Computed values

Ga-Zn-O in the amorphous phase (Ga:Zn at. ratio 5:1), Ga atom (bonded to 5 O; to 4 O without the defect; 2.71 Å from the defect) at interstitial H (charge -1; as a hydroxyl; nearest metals Zn at 2.3 Å, Ga at 2.3 Å, Ga at 2.4 Å, Ga at 2.7 Å and Ga at 3.0 Å) by HSE06 on r2SCAN geometries (remark: such values missed their lab check; a learned potential made the glass; metals trap two of the electrons; includes a lasting rearrangement of the glass) → C_Q(⁷¹Ga) -22.5 MHz
In-Ga-O in the amorphous phase (In:Ga at. ratio 1:5), Ga atom (bonded to 4 O; 3.61 Å from the defect) at an O vacancy (charge +2; the missing O was bonded to 1 In and 2 Ga; nearest metals Ga at 2.1 Å, Ga at 2.4 Å, In at 2.5 Å, Ga at 3.6 Å and Ga at 3.6 Å) by HSE06 on r2SCAN geometries (remark: such values missed their lab check; a learned potential made the glass; includes a lasting rearrangement of the glass) → C_Q(⁷¹Ga) -22.2 MHz
Ga-Zn-O in the amorphous phase (Ga:Zn at. ratio 2:1), Ga atom (bonded to 4 O; 3.07 Å from the defect) at an O vacancy (charge +2; the missing O was bonded to 2 Ga and 1 Zn; nearest metals Zn at 1.7 Å, Ga at 2.2 Å, Ga at 2.6 Å, Ga at 3.1 Å and Zn at 3.1 Å) by HSE06 on r2SCAN geometries (remark: such values missed their lab check; a learned potential made the glass; includes a lasting rearrangement of the glass) → C_Q(⁷¹Ga) -12.3 MHz
amorphous Ga2O3, Ga atom (bonded to 5 O; 3.49 Å from the defect) at interstitial H (charge +1; as a hydroxyl; nearest metals Ga at 2.5 Å, Ga at 2.5 Å, Ga at 2.7 Å, Ga at 2.9 Å and Ga at 3.1 Å) by HSE06 on r2SCAN geometries (remark: such values missed their lab check; a learned potential made the glass; the sign means little, as η is near 1) → C_Q(⁷¹Ga) 19.7 MHz
Ga-Zn-O in the amorphous phase (Ga:Zn at. ratio 1:1), Ga atom (bonded to 4 O; 3.55 Å from the defect) at an O vacancy (charge +2; the missing O was bonded to 2 Ga and 1 Zn; nearest metals Zn at 2.0 Å, Ga at 2.2 Å, Ga at 2.9 Å, Zn at 3.3 Å and Ga at 3.5 Å) by LAK on r2SCAN geometries (remark: such values missed their lab check; a learned potential made the glass) → C_Q(⁷¹Ga) -17.6 MHz
In-Ga-O in the amorphous phase (In:Ga at. ratio 1:2), Ga atom (bonded to 4 O; 3.13 Å from the defect) at an O vacancy holding two H (charge 0; as two H on metals; the missing O was bonded to 1 In and 2 Ga; nearest metals Ga at 2.0 Å, Ga at 2.2 Å, In at 2.3 Å, Ga at 2.8 Å and Ga at 3.5 Å) by LAK on r2SCAN geometries (remark: such values missed their lab check; a learned potential made the glass) → C_Q(⁷¹Ga) 25.8 MHz